compound & space group & case & functional & result \\
\hline
NdScO3 & Pnma & - & DFT (r2SCAN) & formation energy -3.79 eV/atom \\
WVNaO$_6$ & R3 & - & DFT (r2SCAN) & net spin moment 0.00 μB per atom \\
VO2(OH) & C2 & - & r2SCAN+rVV10 & formation energy -1.99 eV/atom \\
Pt$_2$MgSr$_3$ & P2$_1$/m & - & r2SCAN+rVV10 & formation energy -0.69 eV/atom \\
K4HfTe3Cl2 & Cmcm & gap: own, wavelength: 589, thickness: 500 & r2SCAN+rVV10 with independent particles and r2SCAN+rVV10's gap, where absorption reaches 1 per μm & photon energy at which the absorption coefficient reaches 1 μm⁻¹ 0.73 eV \\
Ti2Au3Cd2 & I4/mmm & - & r2SCAN+rVV10 & crystallographic density D$_x$ 12.21 g/cm3; energy relative to the most stable decomposition products 28 meV per atom; cohesive energy 3.75 eV/atom; total density of states (TDOS) at E$_F$ 0.39 per eV per atom \\
Li$_3$B$_2$ & P6$_3$/mmc & - & DFT (r2SCAN) & phonon-limited resistivity at 300 K along the most conductive direction (r2SCAN) 9.01 μΩ·cm; resistivity anisotropy ρ$_{max}$/ρ$_{min}$ (r2SCAN) 4.78; Ziman resistivity ρ$_e$-ph at T = 77 K (r²SCAN) 0.90 μΩ·cm; phonon-limited temperature coefficient of resistivity α (300 K) 0.51 % per K; Drude relaxation time at 300 K (r2SCAN) 16.4 fs; plasma energy ħω_p (r2SCAN) 4.95 eV \\
VMg$_2$N$_3$ & Pna2$_1$ & - & DFT (r2SCAN) & crystallographic density D$_x$ 3.25 g/cm3; energy relative to the most stable decomposition products 6 meV per atom; cohesive energy 4.90 eV/atom \\
KAsBr$_6$ & R$\bar{3}$ & - & r2SCAN+rVV10 & static relative permittivity 14.4 \\
Th$_3$Si$_4$ & P$\bar{4}$m2 & - & PBEsol with the coupling to phonons & linear specific heat coefficient 21.30 mJ/(mol K²) \\
CsScGeCl6 & F-43m & - & hybrid DFT (HSE06) & calculated minimum direct band gap 4.16 eV \\
Zn$_3$Pd$_4$I & I4/mmm & - & r2SCAN+rVV10 & formation energy -0.49 eV/atom \\
SrAl2As2 & P63/mmc & temperature: 300, grain: 50 & Boltzmann equation in r2SCAN+rVV10 & isotropic average of the lattice thermal conductivity tensor at 300 K (Boltzmann transport, r2SCAN meta-GGA) 10.91 W/(m·K); κ$_{lat}$ along the lowest-conductivity axis (T = 300 K, BTE, r²SCAN) 7.89 W/(m·K); κ$_{ph}$ anisotropy ratio (max/min, 300 K, r2SCAN-BTE) 1.57; mean ratio of phonon line width to phonon frequency at 300 K (DFT-BTE, r2SCAN) 0.7 %; relative coherence contribution to the lattice thermal conductivity at 300 K (BTE, r2SCAN) 1 %; lattice thermal conductivity at 300 K for a grain size of 50 nm (dispersion-corrected r2SCAN) 5.3 W/(m·K) \\
SnCaCs$_2$H$_6$ & P4mm & - & DFT (r2SCAN) & net spin moment 0.00 μB per atom \\
Zn$_8$I$_2$O$_{15}$ & P$\bar{3}$1m & - & DFT (r2SCAN) & crystallographic density D$_x$ 6.35 g/cm3; cohesive energy 3.32 eV/atom \\
Ir$_3$Zr$_5$N & P4/mmm & - & DFT (r2SCAN) & formation energy -1.03 eV/atom \\